Computed values

When tetragonal SrRhPdGa2 [I-4m2, tetragonal] is calculated with r²SCAN, the absorption of a small sphere in water (400 to 700 nm) is 24 μm²/μm³ and the absorption of a small sphere in water (700 to 1350 nm) is 6.0 μm²/μm³.
When As$_{2}$HfSb$_{2}$Zr$_{3}$ [P3m1, trigonal] is calculated with r²SCAN, the bulk modulus is 115 GPa.